Calculated properties

1. ZrN (space group P6_3/mmc, #194): r2SCAN (remark: doubtful) Fermi velocity averaged over the Fermi surface 4.882 10⁵ m/s